* the reaction (CH3)2NNH2* → CH3N(CH2)NH2* + H* on Rh(111) precovered with 1.9 (MeCp) per nm², 1.57 nm² cell: rev-vdW-DF2 (remark: this method missed its lab check on clean surfaces' barriers; the clean surface's cell may differ in width) transition-state destabilization relative to the clean surface, both energies referenced to the gas (positive = less stable) 0.45 eV
* [Fe(C8H4O4)(H2O)4]+ in water, octahedral, sextet, ligand bound by 2 carboxyl O; ligand, in any protonation state: phthalate: B3LYP-D4/C-PCM with 12 explicit outer waters mean Fe–O_carboxyl distance 1.965 Å, mean Fe–O(water) bond distance 2.067 Å, total number of HBs donated to the outer solvating waters 8, no. of H-bonds accepted from outer H₂O 3
* Ta(CH3O)5(NH)* → Ta(CH3O)5* + NH* on the N-terminated ε-TaN(10-11) surface: r2SCAN+rVV10//rev-vdW-DF2 (remark: the same calculation in rev-vdW-DF2 missed its lab check; a much lower path may exist) transition-state energy relative to the adsorbed reactant 1.89 eV
* Ge(111)-2×2 with adatoms, otherwise clean, reaction Cl* + H* → HCl(g) (recombinative desorption) at an adatom and the nearest rest atom (Ge-Cl and Sn-H), 1.66 nm² cell: HSE06-D3(BJ)//r2SCAN+rVV10 (remark: not checked against measurements) net reaction energy to the desorbed, separated products 1.09 eV, reaction energy to the adsorbed products, before desorption 0.81 eV, energy needed to release the adsorbed product into the gas phase 0.28 eV
* Ca-Hf co-doped wurtzite Al0.67Sc0.33N with 4.17% Ca and 4.17% Hf on the cation sites, stress-free, one quasi-random Al28Sc16Hf2Ca2N48 cell: r2SCAN+rVV10 average Born dynamical charge of Al transverse to the c axis 2.67 e, mean Z*_33 of Al (3 ∥ c) 2.77 e, average Born dynamical charge of Sc transverse to the c axis 3.00 e, mean Z*_33 of Sc (3 ∥ c) 3.26 e, average Born dynamical charge of Hf transverse to the c axis 3.60 e, mean Z*_33 of Hf (3 ∥ c) 4.39 e
* α-quartz SiO2 in P3_221, B-Na pair (B_Si–Na_i), charge -1, spin 1/2, about C1 symmetry, nucleus: Si with 4 O at 1.66 to 1.75 Å, with the most spin: r2SCAN on HSE06 geometries (remark: this charge is never the stable one; the isotropic part lacks core polarization) ²⁹Si isotropic hyperfine coupling constant -962 MHz, ²⁹Si anisotropic HFCC A_aniso (A∥ = A_iso + 2A_aniso) -37.1 MHz
* Ir(111) (clean surface), ordered monolayer of the phosphonic acid C6H6F9O3P (R-PO(OH)2 → RPO3H* + ½ H2, R = 1H,1H,2H,2H-perfluorohexyl), 3.14 molecules per nm², 2 per cell: BEEF-vdW on rev-vdW-DF2 geometries (remark: not checked against measurements) surface work function prior to functionalisation 5.72 eV
* single adatom of W on Cu(111) with one quarter of its top-layer sites taken by Ru: transition-state theory on PBEsol (remark: not checked against measurements; the adatom is metastable, as it's lower once it enters or rearranges the surface; the added element's arrangement is assumed; the prefactor is assumed, and may be tenfold off) rate per path of the adatom exchange mechanism with a surface-layer atom at 25 °C 0.00023 s⁻¹, rate per path of the adatom exchange mechanism with a surface-layer atom at 100 °C 0.58 s⁻¹, rate per path of the adatom exchange mechanism with a surface-layer atom at 250 °C 4700 s⁻¹, rate per path of the adatom exchange mechanism with a surface-layer atom at 400 °C 740000 s⁻¹
* rutile SnO2 in P4_2/mnm, Al-Ta pair (Al_Sn–Ta_Sn), charge +1, spin 1/2, about Cs symmetry, nucleus: Sn with 6 O at 2.01 to 2.21 Å, 2.21 Å from the atom with the most spin: hybrid DFT (HSE06) net unpaired spin inside the atomic Voronoi polyhedron -0.006 electrons, s contribution to the site's PAW-sphere spin magnetisation -0.003 electrons, integrated p spin density inside the atomic PAW sphere -0.006 electrons, atomic d spin population ρ_d (PAW sphere) -0.003 electrons, f-orbital spin population in the atom's PAW sphere 0.001 electrons
* GaAs, B-Ga pair (B_Ga–Ga_As), charge +1, spin 1/2, about Cs symmetry, nucleus: Ga with 1 B at 2.09 Å and 2 Ga at 2.57 Å, part of the defect and with the most spin: r2SCAN on HSE06 geometries (remark: probably depends on the cell's size; the isotropic part lacks core polarization; in a test radical the isotropic part was over 25% off the all-electron value) ⁶⁹Ga isotropic hyperfine coupling -114 MHz, dipolar hyperfine coupling T(⁶⁹Ga) (A∥ = A_iso + 2T) 73.7 MHz
* gaseous PdF(hfac)⁻, doublet, anion of: fluoro(hexafluoroacetylacetonato)palladium: ωB97X-D3(BJ) distance from central Pd to ligand F 2.008 Å, shortest center-to-ligand Pd-O distance 2.125 Å, max. central atom-ligand distance d(Pd-O) 2.349 Å, minimum F-Pd-O angle 106 degrees, widest F–Pd–O angle 169 degrees, O–Pd–O interatomic angle 85 degrees
* a-Al2O3 (7.2 OH/nm²), C atom (bonded to 3 H and C; one of 4 alike) of intact adsorbed SiH2(NEt2)2, coverage 0.45 per nm²: r2SCAN+rVV10 (remark: one small patch, and a learned potential made the glass; the surface is metastable, as it has a lower form) C–H bond length 1.09 Å, d(C–C) 1.53 Å, height along the surface normal, measured from the adsorbate-free slab's topmost heavy atom 1.5 Å
* Ge–O bond cleavage in Ge(OGeH3)2(OH)-OGeH3 (a cluster model of GeO2) by F⁻ in aqueous solution, 3 further explicit waters, etchant at 1 mol/L, associative path: LC-ωPBE-D3(BJ)/SMD//B3LYP-D4 (remark: this method missed its lab check; the change with temperature is unreliable) log10(k_Eyring/s⁻¹) per bond at 80 °C with 1 mol/L etchant -1.2
* C-type Y2O3, N-vacancy pair (N_O–V_Y), charge -1, spin 1/2, on the Y site with 6 O at a mean 2.28 Å, about C1 symmetry, nucleus: Y with 5 O at 2.14 to 2.29 Å, 3.48 Å from the atom with the most spin: DD-PBE0 on HSE06 geometries (remark: this charge is never the stable one) net unpaired spin inside the atomic Voronoi polyhedron 0.005 electrons
* the reaction CH3OH* → CH2OH* + H* on Ru(0001) precovered with 5.9 Cl per nm², 1.02 nm² cell: harmonic transition-state theory on optB88-vdW//rev-vdW-DF2 (remark: the same calculation in rev-vdW-DF2 missed its lab check on clean surfaces' barriers; any barrier to entering the layer is left out) decadic logarithm of the reactive sticking coefficient at 300 °C in the absence of blocking by the layer -3.6
* zinc-blende SiC, P-vacancy pair (P_Si–V_Si), 3C polytype, charge -1, Cs symmetry, local vibrational mode: the 3rd highest of 3, mostly of atoms other than the defect's P, in a phonon gap: PBEsol at r2SCAN's lattice (remark: its lab check passed, but had no case like this) wave number within the harmonic approximation 718 cm-1
* Li-Ta co-doped wurtzite AlN with 4.17% Li and 4.17% Ta on the cation sites, stress-free, one quasi-random Al44Li2Ta2N48 cell, lowest unconstrained path found for polarization reversal in 48 formula units: HSE06 on r2SCAN+rVV10 geometries (remark: not checked against measurements) energy barrier for polarization reversal 73.9 meV per formula unit
* bixbyite In2O3 in Ia-3, F-Si pair (F_O–Si_In), charge +2, C1 symmetry, atom: the defect's F, with 3 In and 3 O as neighbours: DFT (r2SCAN) largest eigenvalue of the on-site force-constant matrix (all other atoms held fixed) 13.3 eV/Å², on-site IFC (intermediate axis, other atoms fixed) 5.45 eV/Å², lowest eigenvalue of the single-atom Hessian (all other atoms frozen) 4.07 eV/Å²
* a bilayer of GaSe-type Ga2SSe (S-Ga-Ga-Se from the bottom) on PtSe2 in AbC CbbC stacking, sites lettered from the bottom, anions in capitals, strained to a common lattice: rev-vdW-DF2 (remark: not checked against measurements; sensitive to the choice of valence shells) energy relative to AbC AccA stacking 77.62 meV per unit cell, interlayer distance between facing atomic planes 3.767 Å
* the aqueous oxidation of the Ge-Si bond of GeH2(SiH3)-SiH3 (a cluster model of SiGe) by H2O2 with HCl, 3 further explicit waters, etchant at 1 mol/L, its parts already together, one-step oxidation: LC-ωPBE-D3(BJ)/SMD//B3LYP-D4 (remark: this method missed its lab check) relative Gibbs energy of the TS referenced to separated reactants (Ge-O forms, Si-O forms, Ge-Si breaks, O-O breaks, 2 H transfers, 25 °C) 147.9 kJ mol⁻¹
* wurtzite AlN in P63mc, Mg on Al's site next to Mg on Al's site, charge 0, spin 1, about Cs symmetry: hybrid DFT (HSE06) net spin magnetization summed over all Al sites -0.01 electrons, net spin magnetization summed over all Mg sites 0.05 electrons, net spin magnetization summed over all N sites 1.96 electrons
* wet-etch step in which H2O2 cleaves the Al-N bond of AlF2(H2O)-NHAl(OH)2(H2O), a cluster representing AlN, in water without breaking its own O-O bond, 3 further explicit waters, etchant at 1 mol/L, a path on which the metal first binds the new group: ωB97M-V/C-PCM//B3LYP-D4 (remark: this method missed its lab check; the metal has fewer neighbors than in many solids, so may react far more easily than its film; the metal may hold too few waters; ωB97M-V's barriers on metals are below measured ones; forms with a further bridge, which can be much lower, were left out) ΔG‡ at 25 °C (maximum rise in G from the reactants or any prior minimum) 62.6 kJ mol⁻¹, log10(k_Eyring/s⁻¹) per bond at 25 °C with 1 mol/L etchant 1.8
* gas-phase dissociative ionization e⁻ + HfI(NMe2)3 → HfI(NMe2)2 + NMe2⁺ (rearranged) + 2 e⁻: PBE0-D3(BJ)//ωB97X-D3(BJ) (remark: not checked against measurements) thermochemical threshold at 0 K 10.01 eV
* bare Ag(111), ordered monolayer of the amine C8H19N (R-NH2 → RNH2*, R = octyl), 4.63 molecules per nm², 1 per cell: rev-vdW-DF2 (remark: this kind of calculation missed its lab check; such changes were mostly too negative) work function shift ΔΦ on coating -2.45 eV